Simulation summary

| Crystal | Space group | System | Functional | Remark | Result |
|---|---|---|---|---|---|
| vanadium sulfide V3S2 | - | two-dimensional crystal | MS-PBEl | - | average DOS within approximately ±0.4 eV of the Fermi level 0.718 states/eV per atom |
| Sr3Ca3Zn4Ga2 | P3m1 | - | AM05 | doubtful: it includes the strain energy of another functional's geometry | alloy formation enthalpy from the P-3m1 parent compounds Ca3Zn2Ga and Sr3Zn2Ga 10.98 meV/atom |
| tantalum silicide Ta2Si | Pnma | Ti_Ta center (10-fold site), 1/16 substitution | BLYP | doubtful: it includes the strain energy of another functional's geometry | substitutional energy -0.49 eV |
| Ca-Ni-Sn compound CaNi4Sn2 | I4/mcm | (101) surface, slab thickness = 5.4 Å | CHGNet 0.3.0 (machine-learned potential) | - | surface energy 0.92 J/m^2 |